Simulation summary

We ran LAK on r2SCAN geometries on a Ga atom (bonded to 4 O at 1.82 to 1.87 Å) in indium gallium oxide (amorphous, 1 In per 2 Ga) (quenched sample no. 7, free of defects) (remark: such values missed their lab check; a learned potential made the glass) and found that its NQCC C_Q for Ga-71 is 17.4 MHz.
When the (Al(Y) + O(i)) complex in cubic Y2O3 (Ia-3, #206) (charge +1, spin 1/2, on the Y site with 6 O at a mean 2.28 Å, about C1 symmetry, nucleus: O with 3 Y at 2.25 to 2.34 Å and 1 O at 2.52 Å, with the most spin) is calculated with r2SCAN on HSE06 geometries (remark: this charge is never the stable one), the electric quadrupole interaction constant eQV_zz/h of O-17 is -11.6 MHz and the spin-up minus spin-down electron count in the atom's Voronoi cell is 0.676 electrons.
When an O atom (bonded to 2 Ga and 1 Zn; 2.65 Å from the defect) at an O vacancy (charge +2; the missing O was bonded to 1 In and 2 Ga; nearest metals Ga at 1.9 Å, In at 2.0 Å, Ga at 2.2 Å, In at 2.9 Å and Ga at 3.6 Å) in amorphous In-Ga-Zn oxide (In:Ga:Zn = 2:3:1) is calculated with DFT-r2SCAN (remark: not checked against measurements; a learned potential made the glass; includes a lasting rearrangement of the glass; without the cell's charged background, about 0.2 eV higher per unit of positive charge; with the core hole its sign may differ), the initial-state ΔBE(O 1s) vs. the O mean in the defect-free film is 0.02 eV and the defect-induced initial-state shift in the O 1s binding energy of the same atom is 0.12 eV.
When a single Au adatom at a close-packed step on the Pt(100) surface is calculated with DFT-PBEsol (remark: the same calculation in r2SCAN+rVV10 missed its lab check on metal adatoms), the E_ad at the lower side of the step edge (isolated-atom reference, negative = stable) is -3.916 eV.
We ran HSE06 on r2SCAN geometries on a Ga atom (bonded to 4 O; 3.81 Å from the defect) at an O vacancy holding one H (charge -1; as H on metal; the missing O was bonded to 2 Ga and 1 Zn; nearest metals Ga at 1.6 Å, Zn at 1.7 Å, Ga at 1.9 Å, Ga at 2.9 Å and Zn at 3.4 Å) in amorphous 1:3:2 indium-gallium-zinc oxide (remark: such values missed their lab check; a learned potential made the glass; it may ionize in a larger cell; metals trap two of the electrons, and in HSE06 such forms are almost never as stable as charge +1) and found that its NQCC C_Q for Ga-71 is -18.1 MHz.
We ran DFT-r2SCAN on a V(Ti) center in antiferrodistortive SrTiO3 (total magnetization (μB): 1 for q = -3, 0 for q = -4) (remark: one charge is never the lowest (negative U); one charge would lose its carrier to a band; depends on the cell's size; may include a distortion of the host itself; such barriers missed their lab check, and real ones can be far lower) and found that its classical barrier for electron capture at charge state -3 (configuration-coordinate diagram) is 0.11 eV.
When an N atom (bonded to 2 C, and to Al of the surface) of intact adsorbed pyridine on hydroxyl-covered α-Al2O3(0001) bearing 5.1 bridging and 5.1 terminal OH per nm² (coverage 0.73 × 10¹⁴ cm⁻²) is calculated with PBEsol ΔSCF on r2SCAN+rVV10 geometries (remark: not checked against measurements; a bond of the surface opens), the core-level N 1s binding-energy shift relative to N bonded to 2 C in gaseous pyridine is 1.54 eV.
When the etch step (*O)2SiCl2 + HF(g) → (*O)SiCl2F + *OH (HF breaking the Si-O back bond; once the site has reacted with 1 HCl) on chlorine-covered α-cristobalite SiO2(101) at 4.9 Cl atoms/nm² (periodic slab with a lateral area of 1.63 nm²) is calculated with rev-vdW-DF2//r2SCAN+rVV10 (remark: not checked against measurements), the binding energy of the reactant to the surface (negative if bound) is -0.19 eV, the reaction energy from separated reactants to product is 0.28 eV and the ΔE_rxn (separated reactants → product, best site found) is -0.55 eV.
We ran r2SCAN+rVV10 on a C atom (in C3H9Si; bonded to 3 H and Si) of the adsorbed product of the step SiHMe3 → SiMe3* + H* on pristine tantalum (110) substrate (coverage 0.81 × 10¹⁴ cm⁻²) (remark: the product may have lower forms) and found that its smallest bond length d(C–H) is 1.09 angstrom, its longest C–H bond is 1.10 angstrom, its d(C–Si) is 1.89 angstrom and its Δz above the uppermost heavy atom of the adsorbate-free surface is 3.6 angstrom.
We ran DFT-HSE06 on an N dangling bond (backed by three Ga) with added F near the interface of SiO2 on the polar faces of Al0.25Ga0.75N (1.1 Å into the Al0.25Ga0.75N from interface 2, the N face, (000-1), of Al0.25Ga0.75N against SiO2) (remark: one site in one model; the defect moves or rebonds away from this site; the site was built around H, so may be tight; a lower structure may be missing; the passivant also bonds to other atoms; not checked against measurements) and found that its dissociation energy for release of a free F atom, defect charge q = +1 in both initial and final states is -0.53 eV.
We ran PBEsol on HSE06 geometries on W on Hf's site next to interstitial O in monoclinic HfO2 (P21/c) (charge -1, spin 1/2, about C1 symmetry, nucleus: O with 3 Hf at 2.17 to 2.27 Å and 1 W at 2.25 Å, 2.25 Å from the atom with the most spin) and found that its ¹⁷O isotropic hyperfine coupling constant is -1.51 MHz, its anisotropic part b of the ¹⁷O hyperfine interaction (A∥ = a_iso + 2b) is -2.87 MHz, its electric quadrupole interaction constant eQV_zz/h of O-17 is -2.05 MHz and its spin-up minus spin-down electron count in the atom's Voronoi cell is 0.026 electrons.
When heavily silicon-doped AlP (F-43m, 1.5×10²¹ dopant atoms/cm³ on 6.25% of the phosphorus sites) (neutral dopants in a periodic supercell, undoped r2SCAN lattice parameters, without SOC) is calculated with TASK on r2SCAN geometries (remark: not checked against measurements; its carriers are neither clearly free nor bound), the dopant-induced CB edge shift (host-core reference) is 0.062 eV, the spectral weight retained by the conduction band edge is 99 % and the CBM weight on Si is 2.3 %.
When the (Al(Si) + Cl(C)) complex in 4H-SiC (4H polytype, charge -1, spin 1/2, on the hexagonal site of C and the quasi-cubic site of Si, about C1 symmetry, nucleus: Al with 3 C at 1.92 to 1.93 Å and 1 Cl at 2.25 Å, part of the defect, 3.8 Å from the atom with the most spin) is calculated with PBEsol on HSE06 geometries (remark: the isotropic part lacks core polarization), the a_iso(²⁷Al) is -0.06 MHz and the ²⁷Al anisotropic hyperfine constant b (A∥ = a + 2b) is 0.15 MHz.
When Li_Ga at an a-type edge threading dislocation in GaN (P6_3mc, #186) (Burgers vector 1/3⟨11-20⟩, line along [0001], glide plane (1-100), core structure: 8 ring, one defect per 10.4 Å of line) is calculated with DFT-r2SCAN (remark: this method missed its lab check in Si; the clean core has a lower form, which was corrected for), the binding energy to the dislocation (positive = attractive) at a Fermi level 0.5 eV above the VBM is 2.22 eV and the binding energy to the dislocation (positive = attractive) at a Fermi level 2.03 eV above the VBM is 1.49 eV.
When Be on C's site next to a vacancy of C in C (Fd-3m) (charge -2, spin 1, about C3v symmetry, nucleus: C with 3 C at 1.51 to 1.53 Å and 1 Be at 1.73 Å, 2.96 Å from the atom with the most spin, mean of 3 alike) is calculated with DFT-HSE06, the carbon-13 contact hyperfine coupling is 16.5 MHz, the ¹³C anisotropic hyperfine parameter b (A∥ = a + 2b) is 3.22 MHz, the spin-up minus spin-down electron count in the atom's Voronoi cell is 0.051 electrons, the spin-up minus spin-down s occupation in the atom's PAW sphere is 0.005 electrons and the net p-electron spin within the atom's projector augmented-wave sphere is 0.034 electrons.
When the reaction AsH3(g) → AsH2* + H* (dissociative adsorption; AsH2 goes to the Ga atom and H to the N atom) at two bonded surface atoms (bare Ga and bare N) on GaAs(110) surface without adsorbates (1.35 nm² slab cell) is calculated with HSE06-D3(BJ)//r2SCAN+rVV10 (remark: r2SCAN+rVV10 missed its lab check on barriers), the surface reaction barrier from the adsorbed reactant, E_act is 0.96 eV, the transition state energy with respect to the isolated reactants is 0.12 eV and the energy barrier of the reverse step is 2.12 eV.
We ran rev-vdW-DF2 on the reaction Ni(tmeda)Cl* + AlH(CH3)2Cl* → NiH(tmeda)Cl* + Al(CH3)2Cl* on Al-terminated NiAl(100) (tmeda: tetramethylethylenediamine) (remark: this method puts whole depositions too far uphill; a bond is so stretched that an adsorbate may be little more than its pieces) and found that its reaction energy at infinite separation of the adsorbed species is -0.19 eV.
When the (Be(Ga) + Sn(Ga)) complex in β-Ga2O3 (C2/m, #12) (charge +1, spin 1/2, on the Ga site with 4 O at a mean 1.84 Å and the Ga site with 6 O at a mean 2.00 Å, about Cs symmetry, nucleus: Ga with 6 O at 1.94 to 2.09 Å, 4.18 Å from the atom with the most spin, mean of 2 alike) is calculated with PBEsol on HSE06 geometries, the ⁶⁹Ga quadrupolar coupling constant C_Q is 9.29 MHz and the spin-up minus spin-down electron count in the atom's Voronoi cell is 0.000 electrons.
When an O atom (bonded to 1 Ga and 2 Zn at 1.83 to 2.01 Å) in gallium zinc oxide (amorphous, 1 Ga per 5 Zn) (quenched sample no. 5, free of defects) is calculated with r2SCAN with semicore states (remark: such values missed their lab check; a learned potential made the glass), the C_Q (e²qQ/h) of ¹⁷O is 2.85 MHz.
We ran r2SCAN-D4/SMD//B3LYP-D4 on the wet-etch step in which aqueous OH⁻ breaks the Si-O bond of the SiO2 cluster model SiF3-OSiH3 (2 additional explicit water molecules, 1 M etchant, associative mechanism) (remark: this method missed its lab check) and found that its free energy of activation ΔG_act (25 °C, max. rise from reactants or any prior minimum) is 59.8 kJ mol⁻¹ and its lg(k/s⁻¹) per bond from Eyring theory at 25 °C and c(etchant) = 1 mol/L is 2.3.
When an ordered monolayer of the carboxylic acid C7H5F9O2 (R-COOH → RCOO* + ½ H2, R = 1H,1H,2H,2H-perfluorohexyl) on pristine (111) facet of Au (areal density 2.75 nm⁻², 1-molecule supercell) is calculated with optB88-vdW on rev-vdW-DF2 geometries (remark: this kind of calculation missed its lab check; such changes were mostly too negative; noisy by about 0.05 eV; without the herringbone reconstruction), the Φ_coated − Φ_uncoated is 0.11 eV.
We ran DFT-HSE06 on a Be(Y) center in YAl3N4 (Cm, #8) (ordered alloy) (remark: not checked against measurements) and found that its highest stable charge state is 1 e and its minimum stable charge q_min is -1 e.
When one impact of a neutral 5 eV H atom on pristine (100) facet of TiN (incident along the normal, aimed at a point 0.1 Å from the highest Ti atom, on a line that passes 0.10 Å from Ti 0.2 Å below the top and 0.10 Å from N 2.2 Å below the top, slab at 0 K, at the moment of the greatest force on the projectile) is calculated with RPBE on r2SCAN geometries (remark: not checked against measurements; one trajectory, not a mean; leaves out the loss to the electrons, which may be larger), the potential energy referenced to the undisturbed surface and a distant projectile is 5.17 eV.
When the gas-phase protolysis NiCp2 + PH3 → Ni(PH2)Cp + CpH is calculated with ωB97M-V//ωB97X-D3(BJ), the κ_Eckart (highest TS, 100 °C) is 2.4, the κ_Eckart (highest TS, 200 °C) is 1.7, the κ_Eckart (highest TS, 300 °C) is 1.4 and the κ_Eckart (highest TS, 400 °C) is 1.3.